Crystal & Space group & Case & Method & Remark & Work function φ [eV] & measured \\
\hline
ordered Ta0.5Nb0.5C & - & (110)-oriented slab, ~11 Å thick ({100} of the parent cubic lattice), outermost Nb replaced by W & revPBE & - & 3.71 & - \\
(0001)-oriented SnMn3 surface & #194 & film 6.4 angstroms in thickness & PBE & - & 4.19 & - \\
(100)-oriented Cu2SrGe2 surface & #139 & film 6.3 angstroms in thickness & PBE & - & 3.96 & - \\
(010)-oriented NiIrGeSi surface & #26 & film 11.8 angstroms in thickness & PBEsol & - & 4.86 & - \\
(11-20)-oriented CrCuS2 surface & #160 & film 3.5 angstroms in thickness & LDA & - & 4.97 & - \\
(010)-oriented MoW2GeSi5 surface & #8 & film 9.1 angstroms in thickness & PBEsol & - & 4.42 & - \\
NiSe & #129 & two-dimensional structure, 2L & PBE+D3(BJ) & - & 4.87 & - \\
(100)-oriented Sn8CuAu surface & #21 & film 6.4 angstroms in thickness & PBEsol & - & 4.12 & - \\
Pt2VSe6 & #12 & two-dimensional structure, 1L & r2SCAN+rVV10 & doubtful: the cell's symmetry or starting geometry may have kept it from a lower structure & 5.55 & - \\
(11-20)-oriented TiSiC2 surface & #156 & film 4.8 angstroms in thickness & PBE & - & 4.14 & - \\
(11-20)-oriented Cu3Au surface & #166 & film 6.7 angstroms in thickness & PBE & doubtful: the k-mesh, or the interpolation on it, may be too coarse & 4.26 & - \\
L10 NiFe & P4/mmm & (110) surface, 10.5 Å film & PBE & - & 4.40 & - \\
(0001)-oriented Ru surface & - & film 4.3 angstroms in thickness & r2SCAN & - & 5.03 & work function = 5.52 eV (single crystal, (0001) face, photoemission) \\
(11-20)-oriented TaHf surface & #166 & film 7.6 angstroms in thickness & PBEsol & - & 3.53 & - \\
SnTiS2Se2 & - & two-dimensional structure & r2SCAN & doubtful & 5.99 & - \\
(101)-oriented Ni2Pd surface & #139 & film 5.2 angstroms in thickness & LDA & - & 4.79 & - \\
(010)-oriented FeB-type NiY surface & - & film 6.1 angstroms in thickness & r2SCAN & - & 3.52 & - \\
(0001)-oriented hcp K surface & #194 & film 15.6 angstroms in thickness & PBE & - & 2.41 & K (Im-3m): work function = 2.26 eV \\
(110)-oriented LaB5C surface & #99 & film 8.8 angstroms in thickness & LDA & - & 5.05 & - \\
(100)-oriented Zr5CN4 surface & #12 & film 18.7 angstroms in thickness & WC & - & 3.15 & - \\
(010)-oriented ordered Mg0.5Zn0.5O surface & #65 & film 3.9 angstroms in thickness & PBE & - & 4.81 & - \\
Al12Ta & - & (001)-oriented slab, roughly 8 Å in thickness, outermost Al sites occupied by In & r2SCAN & - & 3.91 & - \\
Cd & - & (111) film, about 13 Å thick & rSCAN & - & 4.19 & - \\
(010)-oriented WNb surface & #65 & film 6.8 angstroms in thickness & PBEsol & - & 4.77 & - \\